Calculations on ZrTiO4 (Cmmm) (+1.2% biaxial strain in the (001) plane) with DFT (LDA) yield a distance from Ti to its farthest first-shell neighbor of 1.979 Å and an out-of-plane strain normal to (001) of -0.791 %. Calculations on ZrTi₃Si₈ (C222) (biaxially strained by +0.5% in the (001) plane) with DFT-PBE yield a distance from Ti to its farthest first-shell neighbor of 2.868 Å and an out-of-plane strain normal to (001) of -0.167 %.